Calculations on KMg4P3 (R-3m, No. 166) with r2SCAN meta-GGA yield a mean electron mass of 0.37 electron masses.
With r2SCAN meta-GGA, we obtain for ordered Ga0.2Al0.8As0.6Sb0.4 (R3m, No. 160) a mean electron mass of 0.12 electron masses.
With r2SCAN meta-GGA, we obtain for RbAgSe (P63/mmc, No. 194) a mean electron mass of 0.09 electron masses.
With r²SCAN+D3(BJ), we obtain for InGa4BP6 (P3m1) a mean electron mass of 0.21 electron masses.
With GGA-PBEsol, we obtain for GdYO2F2 (C2/m, No. 12) (remark: doubtful) a mean electron mass of 7.22 electron masses.
Calculations on CuAl2S3Br (Cm) with GGA-PBEsol yield a mean electron mass of 0.26 electron masses.
With TASK, we obtain for ordered Mg0.5Cd0.25Zn0.25Te (P-4m2, No. 115) a mean electron mass of 0.21 electron masses.
Calculations on CuAgAl2S2Se2 (P1, No. 1) with DFT-LDA yield a mean electron mass of 0.15 electron masses.